First-principles data

At the PBEsol level, β-TaNO (100) (P2₁/c) (d_slab = 9.8 Å) shows a VBM depth below vacuum of 6.85 eV.